First-principles data

Compound	Space group	Case	Theory	Remark	Result
Cu2CdGeSe2S2	C2	-	r2SCAN + spin-orbit coupling	The undoped crystal's own electrons and holes change the coefficient by 10 μV/K or more up to 10¹⁸ per cm³ at 600 K and up to 10¹⁹ at 900 K, and the second set's often at heavier doping and lower temperature too. Those values, of which some even have their sign reversed, hang on the gap, and on giving electrons and holes the same relaxation time. r2SCAN usually makes a gap too narrow. HSE06 gives these bands a gap of 1.18 eV	undoped thermopower S at 300 K with relaxation time inversely proportional to the DOS -701 uV/K; undoped thermopower S at 600 K with relaxation time inversely proportional to the DOS -326 uV/K; undoped thermopower S at 900 K with relaxation time inversely proportional to the DOS -204 uV/K
In₅AuTe₈	C2, No. 5	at 300 K	r2SCAN+rVV10	-	cubic anharmonic force as a percentage of the harmonic force at classical thermal displacements 21; percentage of the inverse lifetime of heat-carrying phonons due to four-phonon collisions 22; Wigner coherence term as a percentage of total κ_L 9